Computed values

## cesium copper cobalt fluoride Cs2CuCoF6 (Fm-3m, No. 225)
TPSS results
computed bandgap energy: 0.00 eV

## IrNi3Ge2Si2 (Pm), +1% biaxial strain in the (001) plane
revPBE results
computed bandgap energy: 0.00 eV